First-principles data

compound, symmetry, system, functional, remark, average DOS within approximately ±0.2 eV of the Fermi level [states/eV per atom]
Cu3Al intermetallic, P2_1/m, "(010)-oriented surface, film 8.1 angstroms in thickness", PBEsol, doubtful, 0.322
Re2Ni4GaAl intermetallic, C2/m, "(100)-oriented surface, film 3.5 angstroms in thickness", r2SCAN, -, 1.196
NiAl3 intermetallic, P2_1/m, "(010)-oriented surface, film 4.3 angstroms in thickness", r2SCAN, doubtful, 0.522
CoNiCu intermetallic, Imm2, "(010)-oriented surface, film 5.4 angstroms in thickness", PBE, doubtful, 1.312